DFT results

According to LDA, the (112̄0) face of hexagonal Ni₂SnSb (space group P6̄m2) (7.8 Å thick film) has a workfunction of 4.91 eV.
At the LDA level, monoclinic InAl₄GaSe₅S (space group Cm) (remark: doubtful: it includes the strain energy of another functional's geometry) shows a ΔHf of -0.66 eV/atom.
According to HSE06, BaPbZr2O6 (space group Fm-3m) has an atomic volume of 14.5 Å3/atom.
According to HSE06, the (010) face of orthorhombic NbWMo₄ (space group Cmm2) (6.7 Å thick film) (remark: doubtful: it includes the strain energy of another functional's geometry) has a surface energy of 3.33 J m⁻².
According to WC, the (111) surface of Li2PtH6 (space group Fm-3m) (7.6 Å film) has an electron affinity χ of 2.87 eV.
At the HSE06 level, a silicon dopant on a gallium site (site 2 of 3) in triclinic ordered Ga₀.₇₅Al₀.₂₅As₀.₅Sb₀.₅ (space group P1) (site fraction 1/12) shows a computed HOMO-LUMO energy gap ΔEHL of 0.000 eV.
At the r2SCAN+rVV10 level, a beryllium dopant on a magnesium site in orthorhombic ordered Mg₀.₂₅Cd₀.₅Zn₀.₂₅Te (space group Pmm2) (site fraction 1/4) shows a substitutional energy of 1.34 eV.
At the PBEsol level, Ir substituting for Mo (site 2 of 2) in α-NiMoO4 (space group C2/m) (1 in 4) (remark: doubtful: the moment doesn't fit the electron count, so bands are partly filled on this k-mesh) shows a total magnetic moment per cell of 7.667 μB and a maximum local spin moment of 1.505 μB.